Calculated properties

Crystal & Space group & Functional & Result \\
\hline
Gd2SnO2Br4 & P-3m1 & r²SCAN & maximum magnetic moment on an individual atom 6.85 Bohr magnetons; magnetisation μ0M 0.00 T; energetic preference for ferromagnetism over the lowest-lying alternative ordering -4 meV per magnetic atom \\
1T-ZrS2 & P-3m1 & r2SCAN+rVV10 & lowest optical phonon frequency 163 cm-1; highest optical phonon frequency for q → 0 including the nonanalytic term 350 cm-1 \\